DFT results

According to GW (G0W0@PBE), SrSe [Fm-3m, cubic] (on the lattice of BaSe) has a calculated E<sub>gap</sub> of 3.66 eV. In experiments on unstrained SrSe (NaCl type, Fm-3m), the optical gap is 3.73 eV (300 K, absorption edge).
According to GLLB-SC, BeSO4 [I-4] (+2.4% biaxial strain in the (001) plane) has a calculated E<sub>gap</sub> of 11.36 eV.
At the PBEsol level, CsCl-type YMg (+2.4% uniaxial strain along [110]) shows a calculated E<sub>gap</sub> of 0.00 eV.
According to PBE, NiAs-type ScTe [P6<sub>3</sub>/mmc, hexagonal] (-1.2% uniaxial strain along [0001]) has a calculated E<sub>gap</sub> of 0.00 eV.